Calculated properties

We ran r2SCAN+rVV10 on 4-methylamino-3-penten-2-one adsorbed on hydroxylated α-Al2O3(0001), with 15.3 bridging OH per nm² (molecular adsorption, coverage 0.73 nm⁻²) (remark: not checked against measurements) and found that its E_ad (negative values indicate attraction to the surface) is -1.00 eV.
We ran RPBE//rev-vdW-DF2 on Ru(CH2CHCHCH2)(PhEt) adsorbed on Ru(10-11) (PhEt: ethylbenzene) (remark: the same calculation in rev-vdW-DF2 missed its lab check) and found that its adsorption energy, with more negative values meaning stronger binding is -1.96 eV and its ΔE_f (vs. Ru(s), CH4(g), H2(g)) is 12.66 eV.
We ran RPBE//rev-vdW-DF2 on SiFI3 adspecies on the Si termination of C54 TiSi2(111) (remark: the same calculation in rev-vdW-DF2 missed its lab check) and found that its adsorption energy, with more negative values meaning stronger binding is 0.43 eV and its formation energy ΔE_f with respect to gaseous HF, SiH4, HI and H2 is -2.38 eV.
When HCl adsorption on chlorinated monoclinic HfO2(-111) bearing 2.3 μ1-Cl and 6.9 μ2-Cl per nm² (molecular adsorption, coverage 0.76 nm⁻²) is calculated with RPA+rSE@PBEsol//r2SCAN+rVV10 (remark: not checked against measurements), the E_ad (negative values indicate attraction to the surface) is -0.26 eV.
We ran ωB97M-V//r2SCAN+rVV10 on atomic Cl adsorbed on α-cristobalite SiO2(101) with 4.9 F per nm² (coverage 0.61 per nm²) (remark: not checked against measurements) and found that its E_ad (negative values indicate attraction to the surface) is -0.12 eV and its adsorption energy relative to ½ Cl2 is 1.13 eV.
We ran ωB97M-V//r2SCAN+rVV10 on acetylacetone (enol) adsorbed on bare anatase TiO2(101) (molecular adsorption, coverage 0.86 nm⁻²) and found that its E_ad (negative values indicate attraction to the surface) is -1.35 eV.
When EtSH adsorbed on bare TiN(100) (coverage 0.86 per nm², intact) is calculated with rev-vdW-DF2 (remark: the same calculation in r2SCAN+rVV10 missed its lab check), the E_ad (negative values indicate attraction to the surface) is -0.76 eV.
When adsorbed SiH3Cl on unpassivated Ge(100) with a p(2×2) buckled-dimer reconstruction (molecular adsorption, coverage 0.78 nm⁻²) is calculated with ωB97M-V//r2SCAN+rVV10 (remark: the same calculation in r2SCAN+rVV10 missed its lab check; at best metastable, as a reacted form is lower in r2SCAN+rVV10), the E_ad (negative values indicate attraction to the surface) is -0.56 eV.
We ran RPBE-D3//r2SCAN+rVV10 on Si2Cl6 adsorbate on Si(111) with a complete Si–CH3 termination layer (molecular adsorption, coverage 0.87 nm⁻²) (remark: not checked against measurements) and found that its E_ad (negative values indicate attraction to the surface) is -0.35 eV.
When HNEtMe adsorbed on bare NiAl(110) (molecular adsorption, coverage 1.08 nm⁻²) is calculated with vdW-DF2 (remark: the same calculation in r2SCAN+rVV10 missed its lab check), the E_ad (negative values indicate attraction to the surface) is -0.82 eV.
When atomic F adsorbed on Si-terminated IrSi(011) (axes b < a < c) precovered with 5.7 F per nm² (slab cell with a surface area of 1.57 nm²) is calculated with rev-vdW-DF2 (remark: this method missed its lab check on clean surfaces; the surface itself rearranges; an adsorbed state may be short-lived), the adsorption energy, with more negative values meaning stronger binding is -4.28 eV and the adsorption energy difference from the bare surface (positive if weaker) is 1.24 eV.
We ran RPA+rSE@PBEsol//r2SCAN+rVV10 on RuCp2 adsorbed on a free monolayer of MoS2 (coverage 0.72 per nm², intact) (remark: not checked against measurements) and found that its E_ad (negative values indicate attraction to the surface) is -0.47 eV.
When cyclo[C(CCH2)CHCHCHCH] on Ru/Si-terminated RuSi(110) in the CsCl structure type is calculated with r2SCAN+rVV10//rev-vdW-DF2 (remark: the same calculation in rev-vdW-DF2 missed its lab check), the adsorption energy, with more negative values meaning stronger binding is -2.88 eV and the formation energy referenced to gas-phase CH4 and H2 is 8.53 eV.
We ran HSE06-D3//r2SCAN+rVV10 on SiH2(NHtBu)2 adsorbed on bare InP(110) (molecular adsorption, coverage 0.68 nm⁻²) (remark: the same calculation in r2SCAN+rVV10 missed its lab check) and found that its E_ad (negative values indicate attraction to the surface) is -1.57 eV.
When CO2 precursor or reactant on an unpassivated cubic TaN (100) surface, distorted (molecular adsorption, coverage 0.65 nm⁻²) is calculated with rev-vdW-DF2 (remark: the same calculation in r2SCAN+rVV10 missed its lab check; the thin slab distorts; the surface is metastable, as it has a lower form; a bond of the surface opens), the E_ad (negative values indicate attraction to the surface) is -1.79 eV.
We ran rev-vdW-DF2 on AlBrCl2* on Al-terminated Al3Ti(110) (remark: this method missed its lab check) and found that its adsorption energy, with more negative values meaning stronger binding is -2.12 eV and its ΔE_form (ref. Al(s), HBr(g), HCl(g), H2(g)) is -5.11 eV.
We ran HSE06-D3//r2SCAN+rVV10 on atomic Cl adsorbed on GaAs(100)-(2×2), ending in As dimers with one H each (coverage 0.78 per nm²) (remark: not checked against measurements; a bond of the surface opens) and found that its E_ad (negative values indicate attraction to the surface) is -2.03 eV and its adsorption energy relative to ½ Cl2 is -0.72 eV.
We ran vdW-DF2 on Al(tBu)3 adsorbed on bare Cu(111) (coverage 0.67 per nm², intact) (remark: the same calculation in r2SCAN+rVV10 missed its lab check) and found that its E_ad (negative values indicate attraction to the surface) is -0.73 eV.
We ran rev-vdW-DF2 on the cyclic adsorbate CH(SiI3)CHCHCHCH on the Si termination of TiSi(210) (lattice constants a > c > b) (remark: this method missed its lab check) and found that its adsorption energy, with more negative values meaning stronger binding is -2.19 eV and its formation energy ΔE_f with respect to gaseous HI, SiH4, CH4 and H2 is 1.62 eV.
When WCl5/β-Si3N4(0001) with 6.0 NH2 and 6.0 NH per nm² (molecular adsorption, coverage 0.67 nm⁻²) is calculated with RPBE-D3//r2SCAN+rVV10 (remark: not checked against measurements), the E_ad (negative values indicate attraction to the surface) is -1.55 eV.
When MoO2Br on Mo(321) is calculated with r2SCAN+rVV10//rev-vdW-DF2 (remark: the same calculation in rev-vdW-DF2 missed its lab check; some starts fell apart, so it may be short-lived), the adsorption energy, with more negative values meaning stronger binding is -7.29 eV and the ΔE_form (ref. Mo(s), HBr(g), H2O(g), H2(g)) is -5.42 eV.
When Ir(acac)(CO)2 adsorbed on Ir(111) precovered with 2.5 acac per nm² (1.61 nm² cell, acac: acetylacetonate) is calculated with rev-vdW-DF2 (remark: this method missed its lab check on clean surfaces), the adsorption energy, with more negative values meaning stronger binding is -1.48 eV and the adsorption energy difference from the bare surface (positive if weaker) is 1.51 eV.
When CH3NHCCH/CoAl(110) with mixed Al/Co termination is calculated with rev-vdW-DF2 (remark: this method missed its lab check), the adsorption energy, with more negative values meaning stronger binding is -3.31 eV and the formation energy taking CH4(g), NH3(g) and H2(g) as reference states is 2.66 eV.
When CH3F adsorbed on bare Co(0001) (coverage 1.19 per nm², intact) is calculated with vdW-DF2 (remark: the same calculation in r2SCAN+rVV10 missed its lab check), the E_ad (negative values indicate attraction to the surface) is -0.21 eV.